Simulation summary

Calculations on AgPtAu<sub>6</sub> (I4/mmm) (+0.75% equibiaxial strain in (110)) with PET-OMat-S (machine-learned potential) yield a mean atomic volume of 17.6 A^3/atom. Calculations on TaW<sub>7</sub> (P4/mmm) with GFN1-xTB (tight binding) yield a K<sub>0</sub> of 323 GPa. With PBEsol, we obtain for LaRuCrSi<sub>2</sub> (I-4m2) a mean atomic volume of 17.3 A^3/atom. With HSEsol, we obtain for tetragonal β-Bi<sub>2</sub>O<sub>3</sub> (+1% strain applied along the [110] axis) a calculated bandgap of 2.75 eV. In experiments on unstrained Bi2O3 (β, tetragonal, P-421c), the band gap is 2.58 eV. Calculations on ordered PbMgS<sub>0.5</sub>Se<sub>1.5</sub> (P4mm) with r2SCAN yield a mean atomic volume of 24.8 A^3/atom. With r2SCAN, we obtain for Fe2Ga3 (P-3m1) a lowest zone-centre optic mode frequency (negative when imaginary) of 84.87 cm-1. With rVV10, we obtain for perfluoronaphthalene (C<sub>10</sub>F<sub>8</sub>) (remark: doubtful) a m<sub>h</sub>* (harmonic average over directions) of 6.296 m₀. With rVV10, we obtain for C<sub>22</sub>H<sub>24</sub>S<sub>2</sub> (P-1) (remark: doubtful) a m<sub>h</sub>* (harmonic average over directions) of 3.134 m₀. Calculations on Pb<sub>4</sub>GeS<sub>2</sub>Se<sub>3</sub> (R-3m) (-1.5% equibiaxial strain in (11-20)) with r2SCAN yield a mean atomic volume of 26.3 A^3/atom. Calculations on γ-GaSe (R3m) (+0.5% uniaxial strain along [11-20]) with HSE06+D3 yield an electron effective mass of 0.15 m₀. When unstrained GaSe (phase not stated) is measured, the electron mass is 0.5 m_e (in the basal plane). With r2SCAN, we obtain for Pd<sub>2</sub>GeS<sub>6</sub> (C2/m) a strong-absorption onset (α = 10 μm⁻¹) of 1.386 eV, a reflectivity at 589 nm of 50.06 %, an index of refraction at 589 nm of 4.599, an imaginary part of the refractive index at 589 nm of 2.343, an index of refraction at 193 nm of 2.084 and an imaginary part of the refractive index at 193 nm of 1.390. With HSE06, we obtain for SrVSbO<sub>6</sub> (P-1) (P-1-ordered, unlike-pair fraction 67%) a calculated bandgap of 3.28 eV. With SCAN, we obtain for SrNiMnGe<sub>2</sub> (I-4m2) a DOS within ~0.2 eV of E<sub>F</sub> of 0.438 states/eV per atom, a near-E<sub>F</sub> spin polarization of 31.99 % and a max. atomic spin moment m<sub>s</sub> of 3.369 μB. With HSE06+D3, we obtain for C<sub>12</sub>H<sub>18</sub>Cd<sub>2</sub>Cl<sub>4</sub>N<sub>6</sub>Se<sub>2</sub> (P-1) a ρ<sub>calc</sub> of 2.329 g/cm3, a mean nearest-neighbour (NN) spacing of 1.349 Å, a lattice constant a of 7.790 Å, a unit-cell parameter b of 8.724 Å, a unit-cell parameter c of 8.793 Å and an average first-shell bond length around the Se site of 1.850 Å. With r2SCAN, we obtain for Hf2CoNiSi4 (Pm) (on the lattice of Ti2CoNiSi4) a mean nearest-neighbour (NN) spacing of 2.378 Å and a mean distance between the hafnium site and the 16 closest atoms of 2.904 Å. With LDA (VWN), we obtain for Cu<sub>2</sub>RhCo<sub>4</sub>Ni (P4/mmm) a net spin moment of 1.00 μB per atom. With HSE06+D3(BJ), we obtain for C<sub>5</sub>H<sub>10</sub>N<sub>10</sub>S<sub>2</sub> (P-1) a calculated bandgap of 2.20 eV. With HSE06, we obtain for SnSe (P63mc) (remark: doubtful: it includes the strain energy of another functional's geometry) a total-energy difference E − E_I4/mmm of 94.68 meV/atom. Calculations on Sr<sub>2</sub>IrGa<sub>2</sub> (C2/m) with r2SCAN+D3(BJ)-ATM+SOC (remark: doubtful: it includes the strain energy of another functional's geometry) yield an E<sub>form</sub> of -0.54 eV atom⁻¹. With PBEsol, we obtain for In<sub>4</sub>Pd<sub>6</sub>SnPb (C2/m) a mean atomic volume of 17.8 A^3/atom. With PBEsol, we obtain for TiNi6As (P4/mmm) a mean atomic volume of 11.2 A^3/atom. Calculations on 8H-SiC (P63mc) (-2.4% biaxial strain in the (11-20) plane, other dimensions held) with DD-PBE0 yield a calculated minimum direct energy gap of 3.805 eV. When unstrained SiC (3C, F-43m) is measured, the smallest direct gap is 6.0 eV (298 K). With PET-MAD-S 1.6 (machine-learned potential), we obtain for NaClF (I4/mmm) (-0.8% biaxial strain in the (110) plane) an E(ε) − E(0) of 0.403 meV/atom and an average in-plane stress (σ<sub>xx</sub> + σ<sub>yy</sub>)/2 (tensile > 0) of -0.497 GPa. With PBEsol, we obtain for Fe4Co6Pd5Pt (P-1) (remark: doubtful: the cells may differ in a second way, such as a distortion that only some of them made, so their differences needn't come from the stated change) a mean nearest-neighbour (NN) spacing of 2.477 Å, a lattice constant a of 5.137 Å, a unit-cell parameter b of 5.138 Å, a unit-cell parameter c of 8.624 Å and a mean distance between the platinum site and the 12 closest atoms of 2.638 Å.